Q: What does r2SCAN give for HfTi2Se (Cmcm)?
A: The elastic stiffness C11 is 225 GPa, the elastic stiffness C12 is 77.8 GPa, the elastic stiffness C13 is 108 GPa, the elastic stiffness C22 is 269 GPa, the elastic stiffness C23 is 88.7 GPa and the elastic stiffness C33 is 206 GPa.

Q: What does r2SCAN give for LaYO2Te (I4mm)?
A: The elastic stiffness C11 is 172 GPa, the elastic stiffness C12 is 41.7 GPa, the elastic stiffness C13 is 41.3 GPa, the elastic stiffness C33 is 120 GPa, the elastic stiffness C44 is 14.6 GPa and the elastic stiffness C66 is 57.0 GPa.

Task: estimate the r2SCAN result for Mg4Rh5Zn (P4/mmm).
Answer: elastic stiffness C11 208 GPa, elastic stiffness C12 104 GPa, elastic stiffness C13 103 GPa, elastic stiffness C33 203 GPa, elastic stiffness C44 84.3 GPa and elastic stiffness C66 85.3 GPa

Q: What does r2SCAN+rVV10 give for CaCuMnTe3 (P21/m)?
A: The elastic stiffness C11 is 44.7 GPa, the elastic stiffness C12 is 37.0 GPa, the elastic stiffness C13 is 31.4 GPa, the elastic stiffness C22 is 82.9 GPa, the elastic stiffness C23 is 31.0 GPa and the elastic stiffness C33 is 47.9 GPa.

Task: estimate the r2SCAN+rVV10 result for C12H14I6N2 (P-1).
Answer: elastic stiffness C24 -1.5 GPa, elastic stiffness C25 0.0 GPa, elastic stiffness C26 -0.8 GPa, elastic stiffness C34 -15.1 GPa, elastic stiffness C35 0.7 GPa and elastic stiffness C36 0.3 GPa

Q: What does r2SCAN+rVV10 give for Sr2CaIn2As4 (C2/m)?
A: The elastic stiffness C11 is 78.6 GPa, the elastic stiffness C12 is 25.7 GPa, the elastic stiffness C13 is 22.5 GPa, the elastic stiffness C22 is 107 GPa, the elastic stiffness C23 is 26.1 GPa and the elastic stiffness C33 is 86.1 GPa.

Q: What does r2SCAN give for holmium gallium garnet (Ho3Ga5O12)?
A: The elastic stiffness C11 is 296 GPa, the elastic stiffness C12 is 124 GPa and the elastic stiffness C44 is 96.6 GPa.

Task: estimate the r2SCAN+U result for MnH2CPO6 (C2/m).
Answer: elastic stiffness C46 -6.0 GPa

Q: What does r2SCAN give for Ta2Ni2Ga (Cmmm)?
A: The elastic stiffness C11 is 316 GPa, the elastic stiffness C12 is 148 GPa, the elastic stiffness C13 is 169 GPa, the elastic stiffness C22 is 362 GPa, the elastic stiffness C23 is 129 GPa and the elastic stiffness C33 is 279 GPa.

Task: estimate the r2SCAN result for Pd4Cu4Au (I4/mmm).
Answer: elastic stiffness C11 262 GPa, elastic stiffness C12 98.7 GPa, elastic stiffness C13 151 GPa, elastic stiffness C33 217 GPa, elastic stiffness C44 76.6 GPa and elastic stiffness C66 22.7 GPa

Task: estimate the r2SCAN result for Sr2Ag3InSn4 (P-4m2).
Answer: elastic stiffness C11 80.1 GPa, elastic stiffness C12 41.6 GPa, elastic stiffness C13 38.4 GPa, elastic stiffness C33 106 GPa, elastic stiffness C44 21.0 GPa and elastic stiffness C66 24.1 GPa

Q: What does r2SCAN give for Zr3TiPd2 (P4mm)?
A: The elastic stiffness C11 is 209 GPa, the elastic stiffness C12 is 84.8 GPa, the elastic stiffness C13 is 116 GPa, the elastic stiffness C33 is 155 GPa, the elastic stiffness C44 is 65.4 GPa and the elastic stiffness C66 is 46.1 GPa.

Task: estimate the r2SCAN result for Hf3Pd4Bi2Sb2 (I-42m).
Answer: elastic stiffness C11 154 GPa, elastic stiffness C12 88.3 GPa, elastic stiffness C13 85.3 GPa, elastic stiffness C33 151 GPa, elastic stiffness C44 47.6 GPa and elastic stiffness C66 55.3 GPa

Q: What does r2SCAN give for TaNbWMo (P4mm)?
A: The elastic stiffness C11 is 395 GPa, the elastic stiffness C12 is 167 GPa, the elastic stiffness C13 is 166 GPa, the elastic stiffness C33 is 393 GPa, the elastic stiffness C44 is 62.0 GPa and the elastic stiffness C66 is 65.7 GPa.

Task: estimate the r2SCAN result for Ca9Sn3O2 (P-3m1).
Answer: elastic stiffness C11 109 GPa, elastic stiffness C12 20.4 GPa, elastic stiffness C13 16.9 GPa, elastic stiffness C33 112 GPa, elastic stiffness C44 40.1 GPa and elastic stiffness C14 -5.1 GPa

Task: estimate the r2SCAN result for LaY15O24 (C2).
Answer: elastic stiffness C46 -0.6 GPa